Computed values

Crystal, Case, Functional, Remark, Result
gaseous GeMe3(SiMe3), name: trimethyl(trimethylsilyl)germane, binary-encounter-Bethe (BEB) theory on Hartree-Fock orbitals with an ωB97M-V threshold, not checked against measurements, peak electron-impact TICS 24.5 Å²; position of the maximum in the electron ionisation cross-section 69 eV
gaseous In(SH)3, name: tris(sulfanyl)indium, binary-encounter-Bethe (BEB) theory on Hartree-Fock orbitals with an ωB97M-V threshold, not checked against measurements, peak electron-impact TICS 15.4 Å²; position of the maximum in the electron ionisation cross-section 64 eV
gaseous RuMe3, name: trimethylruthenium, binary-encounter-Bethe (BEB) theory on Hartree-Fock orbitals with an ωB97M-V threshold, not checked against measurements; Hartree-Fock's electronic state may differ from DFT's, peak electron-impact TICS 15.1 Å²; position of the maximum in the electron ionisation cross-section 73 eV
gaseous ZnMe(O2CH), name: (formato)(methyl)zinc, binary-encounter-Bethe (BEB) theory on Hartree-Fock orbitals with an ωB97M-V threshold, not checked against measurements, peak electron-impact TICS 9.76 Å²; position of the maximum in the electron ionisation cross-section 92 eV
gaseous ZnMe2(PMe3), name: dimethyl(trimethylphosphine)zinc, binary-encounter-Bethe (BEB) theory on Hartree-Fock orbitals with an ωB97M-V threshold, not checked against measurements, peak electron-impact TICS 21.4 Å²; position of the maximum in the electron ionisation cross-section 72 eV
gaseous WFCl3, name: trichlorofluorotungsten, binary-encounter-Bethe (BEB) theory on Hartree-Fock orbitals with an ωB97M-V threshold, not checked against measurements; Hartree-Fock's electronic state may differ from DFT's, peak electron-impact TICS 13.8 Å²; position of the maximum in the electron ionisation cross-section 78 eV
gaseous WH2F2, name: difluorodihydridotungsten, binary-encounter-Bethe (BEB) theory on Hartree-Fock orbitals with an ωB97M-V threshold, not checked against measurements; Hartree-Fock's electronic state may differ from DFT's; a ground state's spin is unsure, peak electron-impact TICS 7.03 Å²; position of the maximum in the electron ionisation cross-section 92 eV
gaseous SiF2, name: silicon difluoride, binary-encounter-Bethe (BEB) theory on Hartree-Fock orbitals with an ωB97M-V threshold, -, peak electron-impact TICS 4.47 Å²
gaseous InMe(NHtBu), name: (tert-butylamido)(methyl)indium, binary-encounter-Bethe (BEB) theory on Hartree-Fock orbitals with an ωB97M-V threshold, not checked against measurements, peak electron-impact TICS 20.2 Å²; position of the maximum in the electron ionisation cross-section 74 eV
gaseous RhHCl2, name: dichlorohydridorhodium, binary-encounter-Bethe (BEB) theory on Hartree-Fock orbitals with an ωB97M-V threshold, not checked against measurements; Hartree-Fock's electronic state may differ from DFT's; a ground state's spin is unsure, peak electron-impact TICS 10.8 Å²; position of the maximum in the electron ionisation cross-section 76 eV
gaseous SiMeCl3, name: trichloro(methyl)silane, binary-encounter-Bethe (BEB) theory on Hartree-Fock orbitals with an ωB97M-V threshold, not checked against measurements, peak electron-impact TICS 14.4 Å²; position of the maximum in the electron ionisation cross-section 72 eV
gaseous ZrCp(OH)3, name: (cyclopentadienyl)trihydroxozirconium, binary-encounter-Bethe (BEB) theory on Hartree-Fock orbitals with an ωB97M-V threshold, not checked against measurements; Hartree-Fock's electronic state may differ from DFT's, peak electron-impact TICS 19.5 Å²; position of the maximum in the electron ionisation cross-section 82 eV
gaseous NbO2F, name: fluorodioxoniobium, binary-encounter-Bethe (BEB) theory on Hartree-Fock orbitals with an ωB97M-V threshold, not checked against measurements; Hartree-Fock's electronic state may differ from DFT's, peak electron-impact TICS 7.47 Å²; position of the maximum in the electron ionisation cross-section 101 eV
gaseous Zr(NEt2)4, name: tetrakis(diethylamido)zirconium, binary-encounter-Bethe (BEB) theory on Hartree-Fock orbitals with an ωB97M-V threshold, not checked against measurements; Hartree-Fock's electronic state may differ from DFT's, peak electron-impact TICS 55.7 Å²; position of the maximum in the electron ionisation cross-section 76 eV
gaseous AlF3, name: aluminium trifluoride, binary-encounter-Bethe (BEB) theory on Hartree-Fock orbitals with an ωB97M-V threshold, not checked against measurements; its ionization threshold is unsure, peak electron-impact TICS 4.90 Å²; position of the maximum in the electron ionisation cross-section 117 eV
gaseous Ru(allyl)I, name: (allyl)iodoruthenium, binary-encounter-Bethe (BEB) theory on Hartree-Fock orbitals with an ωB97M-V threshold, not checked against measurements; Hartree-Fock's electronic state may differ from DFT's, peak electron-impact TICS 17.6 Å²; position of the maximum in the electron ionisation cross-section 66 eV